- Mg₄NiRhPd₂Sb₄ (space group No. 23): DFT-PBEsol formation energy -0.50 eV/atom
- Ni₃AgSn₂Sb (space group No. 8): DFT-PBEsol formation energy -0.15 eV/atom